V3B2 (201) surface (P4/mbm), terminated by B over V by r2SCAN -> E_surf 3.49 J m-2
BaNb2O6 (010) surface (Pbam), terminated by a half layer of Ba over O by r2SCAN -> E_surf 0.78 J m-2
MnF5 (001) surface (P21), terminated by a half layer of F over F, Mn, a half layer of F and F by r2SCAN+rVV10 (remark: The electron affinity lies outside the usual range, so it may be wrong) -> E_surf 0.14 J m-2
sillimanite (Al2SiO5), (210) slab, terminated by a half layer of AlO over a half layer of O, a half layer of O, a half layer of SiO2, a half layer of Al, a half layer of SiO2, a half layer of O, a half layer of O, AlO, Al, a half layer of AlO and O by r2SCAN -> E_surf 1.37 J m-2
SrAgAs (0001) surface (P63/mmc), terminated by a half layer of Sr over AgAs by r2SCAN (remark: The ionisation energy lies outside the usual range, so it may be wrong) -> E_surf 0.91 J m-2
Ta4Fe4Si7 (101) surface (I4/mmm), terminated by a half layer of Ta2Si2 over 2 Fe by r2SCAN -> E_surf 2.43 J m-2
CuZnF4 (101) surface (C2/c), terminated by 2 F over CuZn by r2SCAN -> E_surf 0.59 J m-2
A15 Nb3Pt (Pm-3n), (111) surface, ending in half a plane of Pt over 3 Nb by r2SCAN -> E_surf 2.57 J m-2
Nd2NCl3 (110) surface (Pbcn), terminated by a half layer of Cl over Cl by r2SCAN -> E_surf 0.37 J m-2
Fe3Ni2 (011) surface (Immm), terminated by Ni over Fe by r2SCAN -> E_surf 2.58 J m-2
CdIn4Sb4S (11-20) surface (R3m), terminated by CdIn4Sb4S over CdIn4Sb4S by r2SCAN+rVV10 -> E_surf 0.50 J m-2
Ag2HgSiSe2S2 (C2), (100) surface, ending in half a plane of Ag over Se by r2SCAN -> E_surf 0.27 J m-2